## Rb2AuBr (No. 160)
PET-OMat-S (machine-learned potential) results
elastic stiffness c44: 6.70 GPa
Hill-averaged Poisson ratio: 0.274
polycrystalline longitudinal sound velocity: 2.020 km s⁻¹
transverse sound velocity v_t of the polycrystalline aggregate: 1.127 km s⁻¹
Debye temperature from elastic constants: 105.6 K

## Ru2Ga3 (No. 139)
MACE-MPA-0 (machine-learned potential) results
elastic stiffness c44: 66.19 GPa
Hill-averaged Poisson ratio: 0.319
polycrystalline longitudinal sound velocity: 5.322 km s⁻¹
transverse sound velocity v_t of the polycrystalline aggregate: 2.747 km s⁻¹
Debye temperature from elastic constants: 377.6 K

## Al5N2As3 (No. 160)
PET-MAD-S 1.6 (machine-learned potential) results
elastic stiffness c44: 44.94 GPa
Hill-averaged Poisson ratio: 0.288
empirical-model Hv: 6.946 GPa
polycrystalline longitudinal sound velocity: 6.467 km s⁻¹
transverse sound velocity v_t of the polycrystalline aggregate: 3.527 km s⁻¹
Debye temperature from elastic constants: 451.9 K

## Cs2PuBr6 (No. 164)
PET-OMat-S (machine-learned potential) results
elastic stiffness c44: 1.00 GPa
highest zone-center phonon frequency of the computed cell: 176.0 cm⁻¹
Hill-averaged Poisson ratio: 0.339
polycrystalline longitudinal sound velocity: 1.576 km s⁻¹
transverse sound velocity v_t of the polycrystalline aggregate: 0.777 km s⁻¹
Debye temperature from elastic constants: 75.36 K